formula; space group; case; functional; density of states within about 0.4 eV of the Fermi level [states/eV per atom]
Mo3ReS5Se3; P3m1; +1.2% uniaxial strain along [11-20]; DFT-LDA; 0.303
Ni5Te8; P-3m1; -; GGA-PBEsol; 0.597